compound	space group	system	theory	remark	result
Cl substituting for one Rh atom at a depth of 5.2 Å in Rh(110)	-	-	BEEF-vdW on rescaled rev-vdW-DF2 geometries	the same calculation in rev-vdW-DF2 missed its lab check on pure metals	Cl-for-Rh substitutional energy with μ(Cl) = E(HCl, gas) − ½E(H2, gas) and μ(Rh) = E(solid Rh) per atom 3.40 eV
formation of Pt(C2H5)(acac) and Zn(C2H5)(acac) from Pt(acac)2 and Zn(C2H5)2 by gas-phase ligand exchange	-	acac: acetylacetonate	transition-state theory with Eckart tunneling on PW6B95-D3(BJ)//ωB97X-D3(BJ)	not checked against measurements	log₁₀[k_∞(100 °C)/(cm³ molec⁻¹ s⁻¹)] -26.6; log₁₀[k_∞(200 °C)/(cm³ molec⁻¹ s⁻¹)] -24.3; log₁₀[k_∞(300 °C)/(cm³ molec⁻¹ s⁻¹)] -22.7; log₁₀[k_∞(400 °C)/(cm³ molec⁻¹ s⁻¹)] -21.6
amorphous 2:1:2 indium-gallium-zinc oxide	-	In atom (bonded to 6 O at 2.13 to 2.36 Å), undefected host, quenched structure no. 2	LAK on r2SCAN geometries	such values missed their lab check, which had only other elements; a learned potential made the glass	C_Q(¹¹⁵In) 148 MHz
clean strained Ge(001)-(2×1), ε_∥ = −3.0%	-	reaction GeH4(g) → GeH3* + H* (dissociative adsorption) at the two atoms of one dimer (bare Ge and bare Ge), in-plane supercell area 2.41 nm²	transition-state theory on rev-vdW-DF2//r2SCAN+rVV10	r2SCAN+rVV10 missed its lab check on barriers	log10(rate/s⁻¹) per free site from the gas at 1 Torr, 300 °C -1.1; log10(rate/s⁻¹) per free site from the gas at 1 Torr, 400 °C -0.4; log10(rate/s⁻¹) per free site from the gas at 1 Torr, 500 °C 0.1; log10(k/s⁻¹) from the adsorbed state at 300 °C 6.1; log10(k/s⁻¹) from the adsorbed state at 400 °C 7.0; log10(k/s⁻¹) from the adsorbed state at 500 °C 7.7
O_i in a-In-Ga-Zn-O (In:Ga:Zn = 3:2:1)	-	at a site where it rests at charge 0 as a peroxide ion, with O bonded to Ga at 1.93 Å, In at 2.28 Å, and O bonded to In at 2.25 Å	HISS	a learned potential made the glass; not checked against measurements, and a related check on crystals missed; a single hole may be bound too weakly; one site in one model; a lower form of another sort isn't counted	trap depth E_c − E_t (-1/-2) 2.19 eV; trap level E_t − E_v (-1/-2) 1.24 eV
surface-hydroxylated m-HfO2(-111) (2.3 OH_t and 2.3 OH_br per nm²)	-	Hf atom (in C2H7HfO3; bonded to 3 O, and to 2 O of the surface) of the adsorbed product of the step O-Hf(OMe)3* + H2O → O-Hf(OH)(OMe)2* + MeOH (earlier: Hf(OMe)4 monomer binds at O-H and loses OMe as MeOH), at a coverage of 0.76/nm²	PBEsol ΔSCF on r2SCAN+rVV10 geometries	not checked against measurements; the product may have lower forms; less sure for a transition metal in a compound	core-level Hf 4f7/2 binding-energy shift (relative to Hf bonded to 4 O in gaseous Hf(OMe)4) -0.06 eV
gaseous Si(OMe)3(OCH2CF3)	-	name: trimethoxy(2,2,2-trifluoroethoxy)silane	B2GP-PLYP-D3(BJ)//ωB97X-D3(BJ)	not checked against measurements	vertical ionization potential 10.67 eV; adiabatic ionisation potential (AIP) 9.85 eV
Ga	Cmcm	after r2SCAN structural relaxation, unit cell with a < c < b	PBEsol + Boltzmann transport with a constant mean free path	not checked against measurements; the lattice has imaginary phonons at 295 K in one or more functionals	transverse orbital magnetoresistance ratio averaged over three axes for field times mean free path of 100 T nm 0.95 %; transverse orbital magnetoresistance ratio averaged over three axes for field times mean free path of 1000 T nm 26 %; longitudinal orbital magnetoresistance Δρ/ρ at Bℓ = 100 T nm, averaged over three axes 0.45 %; longitudinal orbital magnetoresistance Δρ/ρ at Bℓ = 1000 T nm, averaged over three axes 10 %
gas-phase ion-pair formation e⁻ + 2-C4F8 → CF3CFCFCF2⁺ + F⁻ + e⁻	-	parent molecule: (E)-octafluoro-2-butene	PBE0-D3(BJ)//ωB97X-D3(BJ)	not checked against measurements	reaction threshold energy from thermochemistry at 0 K 9.83 eV
SiH3CH3 adsorbed on the Si-terminated (112) surface of tetragonal WSi2	-	-	rev-vdW-DF2	this method missed its lab check on binding energies	adsorption free energy in the harmonic approximation at 200 °C and 10 Pa 0.72 eV; adsorption free energy in the harmonic approximation at 300 °C and 10 Pa 0.92 eV; adsorption free energy in the harmonic approximation at 400 °C and 10 Pa 1.12 eV
reaction AsHF(g) + e⁻ → AsF⁺(g) + H(g) + 2e⁻	-	-	B2GP-PLYP-D3(BJ)//ωB97X-D3(BJ)	not checked against measurements	reaction threshold energy from thermochemistry at 0 K 11.99 eV
perovskite cell of 4 SrTiO3 units with 1 of its titanium atoms replaced by hafnium	-	(001) epilayer on LaNiO3 with no strain relaxation, space group P4, pseudocubic axes chosen so that a ≤ b	PBEsol on r2SCAN+rVV10 geometries	this method missed its lab check; for one orientation of the dopants	optical dielectric constant along the a axis 5.68; b-axis optical permittivity 5.68; c-axis electronic dielectric constant 5.26
gas-phase dissociative ionization e⁻ + GaMeI2 → GaI2⁺ + CH3 + 2 e⁻	-	-	CCSD(T)//ωB97X-D3(BJ)	not checked against measurements	reaction threshold energy from thermochemistry at 0 K 10.34 eV
Ga1 In1 O4 Zn1	P2/m	pair made of a Li-on-Zn substitution and a H interstitial defect (Li(Zn)–H(i)), Ga and Zn ordered in rows, charge +1, spin 1/2, about C1 symmetry, nucleus: In with 6 O at 2.14 to 2.29 Å and 1 H at 2.41 Å, 4.75 Å from the atom with the most spin	DD-PBE0 on HSE06 geometries	the isotropic part lacks core polarization	A_iso(¹¹⁵In) -22.4 MHz; axial hyperfine parameter b for indium-115 (with A∥ = a + 2b) 0.56 MHz
4H-SiC(0001), with one H on each top Si atom	-	reaction Si-H* + Si2Cl6 → Si-Si(SiCl3)Cl2* + HCl (ligand exchange on a hydrogen-ended surface; SiCl3 = trichlorosilyl), A_cell = 0.98 nm²	r2SCAN+rVV10	on the hexagonally stacked one of this polytype's two terraces	Hirshfeld charge at the TS geometry of the Cl atom taking part in the reaction -0.12 e; highest occupied level of the slab relative to the vacuum level after the reaction and removal of any gaseous product -6.70 eV; E_LUMO of the reacted slab vs. vacuum (any gas-phase product removed) -3.88 eV; change in outward dipole moment per cell from the pre-reaction to the post-reaction surface (any gaseous product removed) -0.31 e Å
monoclinic β-Ga2O3 (C2/m) with 2.78% of the O atoms replaced by Se (1.6×10²¹ cm⁻³)	-	periodic array of neutral dopants, site beside 3 Ga (1 of them tetrahedral), at the undoped r2SCAN lattice, no spin-orbit coupling	TASK on r2SCAN geometries	not checked against measurements	calculated mean energy of the lowest impurity band in the gap (above the valence band edge) 0.40 eV; calculated bottom of the lowest impurity band in the gap (above the valence band edge) 0.16 eV; calculated top of the lowest impurity band in the gap (above the valence band edge) 0.69 eV; filling of the lowest impurity band in the gap 100 %; share on Se of the lowest impurity band in the gap 27 %; share on Se's neighbors of the lowest impurity band in the gap 10 %